| Crystal | Space group | Case | Functional | Remark | Result | observed |
|---|---|---|---|---|---|---|
| 15R-ZnS | R3m | (11-20) surface, 3.8 Å film | PBEsol | - | IP 6.14 eV | ZnS (phase not stated): ionisation energy 7.5 eV |
| ordered W0.5Mo0.5 | P21/m, no. 11 | (0 0 1) facet, 15.6 Å film | PBE | - | surface energy 2.98 J m-2 | - |
| CoFe7N2 | P4/mmm, no. 123 | - | HSE06 | - | total magnetic moment per atom 2.15 Bohr magnetons per atom | - |
| SnS2 | - | As substitutional on S (AsS) in a sheet, 1 in 24 | PBEsol | - | net spin magnetization integrated over the cell 1 Bohr magnetons; largest local magnetic moment (spin contribution) 0.198 Bohr magnetons | - |
| L21 FeCo2In | - | Pt substitutional on Co (PtCo), 1 in 16 | PBEsol | - | net spin magnetization integrated over the cell 41.24 Bohr magnetons; largest local magnetic moment (spin contribution) 2.845 Bohr magnetons | - |
| TbVO4 | I41/amd | - | MS2 | - | largest local magnetic moment (spin contribution) 5.837 Bohr magnetons | - |
| CsPbCl2F | Cmmm, no. 65 | - | r2SCAN | doubtful: it includes the strain energy of another functional's geometry | mixing energy relative to CsPbF3 and CsPbCl3 in the Amm2 structure 10.91 meV per atom | - |
| CoCu | Pmmn | - | PET-OMat-S (machine-learned potential) | - | lowest Γ-point phonon frequency excluding acoustic modes (imaginary reported as negative) 131.1 cm-1 | - |